Simulation summary

AgIn5Ga2 (Cmcm) was studied in r2SCAN, where its electrons per atom (filled shells, Ag 4d) equals 9.7, its band centre from the Fermi level (filled shells, Ag 4d) equals -5.39 eV, its electrons per atom (filled shells, In 5s) equals 1.3, its band centre from the Fermi level (filled shells, In 5s) equals -4.74 eV, its electrons per atom (filled shells, In 5p) equals 1.7 and its band centre from the Fermi level (filled shells, In 5p) equals -3.54 eV.
C12H18N4Se2 (C2/c) was studied in r2SCAN+rVV10, where its electrons per atom (filled shells, C 2p) equals 2.8, its band centre from the valence band top (filled shells, C 2p) equals -6.30 eV, its electrons per atom (filled shells, H 1s) equals 0.7, its band centre from the valence band top (filled shells, H 1s) equals -6.64 eV, its electrons per atom (filled shells, N 2p) equals 3.0 and its band centre from the valence band top (filled shells, N 2p) equals -6.85 eV.